Computed values

Within BEEF-vdW, a sheet of NbSe5 (space group Cmcm) (1 layer) is found to have a N(E) within ~0.2 eV of EF of 0.307 states/eV per atom.

hexagonal Nb2PtAl3(10-10) surface (space group P63/mmc) (9.0 Å slab) was studied in DFT-PBEsol, where its N(E) within ~0.2 eV of EF equals 0.668 states/eV per atom.

Within TASK, tetragonal NbRu3Ge2(110) surface (space group P4/mmm) (10.6 Å slab) is found to have a N(E) within ~0.2 eV of EF of 0.366 states/eV per atom.

The (10-11) surface of Cu (space group R-3m) (10.8 Å film) was studied in DFT (LDA), where its N(E) within ~0.2 eV of EF equals 0.297 states/eV per atom.

A sheet of monoclinic TiSn2S2Se4 (space group C2/m) (2-layer stack) was studied in rVV10, where its N(E) within ~0.2 eV of EF equals 0.241 states/eV per atom.

Within DFT-PBEsol, the (100) surface of FeCo3Pd3 (space group Imm2) (4.0 Å film) is found to have a N(E) within ~0.2 eV of EF of 1.171 states/eV per atom, a spin polarization P close to the Fermi level of -73.68 % and a maximum local spin moment of 3.035 μ_B.

Within r2SCAN+rVV10, tetragonal Cd4FeOSe4 (space group I-4) is found to have a N(E) within ~0.2 eV of EF of 0.151 states/eV per atom, a spin polarization P close to the Fermi level of -96.60 % and a maximum local spin moment of 3.439 μ_B.

trigonal Ti2Co2NiSi4 (space group P-3m1) was studied in HISS, where its N(E) within ~0.2 eV of EF equals 0.316 states/eV per atom.

orthorhombic TiTaW2(010) surface (space group Imm2) (6.8 Å slab) was studied in hybrid DFT (HSE06), where its N(E) within ~0.2 eV of EF equals 0.640 states/eV per atom.

Within HISS, orthorhombic Pd2NiTe2(010) surface (space group Ibam) (22.5 Å slab) is found to have a N(E) within ~0.2 eV of EF of 0.413 states/eV per atom.

tetragonal Y5ScCu4(110) surface (space group P4/mmm) (9.7 Å slab) was studied in DFT (r2SCAN), where its N(E) within ~0.2 eV of EF equals 1.040 states/eV per atom.

Within DFT-PBEsol, the (110) surface of Fe4Ir (space group I4/m) (9.1 Å film) is found to have a N(E) within ~0.2 eV of EF of 1.151 states/eV per atom, a spin polarization P close to the Fermi level of -13.00 % and a maximum local spin moment of 2.921 μ_B.